DFT results

PBEsol+DMFT run on Rh₂PdPtO₄ (#10) finished: calculated energy gap = 0.00 eV
r2SCAN+D3(BJ)-ATM run on Hf₂PdCu₂ (#127) finished: formation enthalpy = -0.32 eV per atom
r2SCAN run on In₂Ga₂Te₃S₃ (#8) finished: me* = 0.18 m0
HSE06 run on Ga₄SiO₈(001) surface (#12), 15.1 Å slab finished: ionisation energy = 7.71 eV
PBEsol run on Eu₂RuH₆(110) surface (#225), 5.2 Å slab finished: γ_surf = 0.78 J/m^2
r2SCAN run on FeCu4S4 (I-42m) finished: calculated energy gap = 0.00 eV
PET-MAD-S 1.6 (machine-learned potential) run on PtPd₃Te₂Se₆ (#1) (remark: doubtful: it includes the strain energy of another functional's geometry) finished: formation energy referenced to the C2/m phases of PtPd₃Te₈ and PtPd₃Se₈ = -0.128 meV per atom
r2SCAN+D3(BJ) run on ZrNbSe₄ (#10), 2D form, layer count 2 finished: work function φ = 5.19 eV
LDA run on PdAuAgCu(110) surface (#99), 6.1 Å slab finished: calculated energy gap = 0.00 eV
r2SCAN run on VZn₇ (#225), Hf_V, 1 out of 4 finished: substitutional energy = -0.11 eV
PBEsol run on Hf₆InN (#148) (remark: without LO-TO splitting) finished: highest Γ-point phonon frequency = 546 1/cm
vdW-DF-cx run on FeGeOSe (#29), 2D form, layer count 2 (remark: not the ground state; doubtful: the cells may differ in a second way, such as a distortion that only some of them made, so their differences needn't come from the stated change) finished: calculated energy gap = 0.00 eV
PET-OMat-S (machine-learned potential) run on FeAlGe (P4/nmm) finished: bulk modulus K = 128 GPa
PBEsol run on In3SnBi (C2/m), (100) surface, 11.4 Å film finished: γ_surf = 0.43 J/m^2
PBEsol run on Eu2Hf2O7 (Fd-3m), S substituting for O (next to 4 Eu), 1 in 28 finished: a = 10.61 Å, mean dopant–neighbour distance over the 4 closest atoms = 2.497 Å, per-atom volume change ΔV/V0 = 2.646 %
PBEsol run on La₅ScAs₂S (#8) finished: bulk modulus K = 48 GPa
r2SCAN run on elpasolite Rb₂KNiF₆, neutral v_K, 40-atom host supercell, chemical potentials taken from the elemental phases finished: E_form = 3.77 eV
r2SCAN run on Sc₃Ir₂Cu (#123), neutral v_Sc (8-fold site), 24-atom simulation cell finished: density of states within about 0.4 eV of the Fermi energy = 0.477 states/eV per atom
PBEsol+U run on U₃O₈(100) surface (#65), 10.4 Å slab (remark: doubtful) finished: work function φ = 5.70 eV
LDA run on CoSi(100) surface (#62), 7.9 Å slab (remark: doubtful: it includes the strain energy of another functional's geometry) finished: γ_surf = 3.39 J/m^2
LDA run on CdHgZnTe₃ (#156) (remark: doubtful: it includes the strain energy of another functional's geometry) finished: formation enthalpy = -0.28 eV per atom
LDA run on SrAgCu (P-6m2), (11-20) surface, 13.4 Å film (remark: doubtful: it includes the strain energy of another functional's geometry) finished: γ_surf = 1.09 J/m^2
Stillinger-Weber (force field) run on HgZn₂Te₃ (#44) finished: bulk modulus K = 48 GPa
HSE06 run on La₄YLuO₉ (#8), neutral v_O (next to 2 La and 2 Lu), 30-atom simulation cell finished: calculated widest band gap in the vicinity of the Fermi level = 3.542 eV, calculated energy gap between occupied and unoccupied states = 1.515 eV